Crystal & Symmetry & Functional & Polycrystalline transverse sound velocity [km/s] & Debye temperature (elastic) [K] \\
\hline
tetragonal In$_{4}$P$_{3}$As & I-42m & DFT (r2SCAN) & 2.594 & 289.1 \\
tetragonal Ga$_{2}$Al$_{2}$SbAs$_{3}$ & P-4m2 & DFT-PBEsol & 2.841 & 324.4 \\